Simulation summary

TiNb3S6 (P6322) | r2SCAN (remark: the magnetic order is undecided) | maximum magnetic moment on an individual atom: 0.78 μ_B | μ_0M: 0.06 T | abs((N_↑ − N_↓)/(N_↑ + N_↓)) at E_F: 74 % | min(E_non-FM) − E_FM: 2 meV per magnetic atom
NbO4Si (I4_1/amd, tetragonal) | r2SCAN | calculated E_gap: 0.9 eV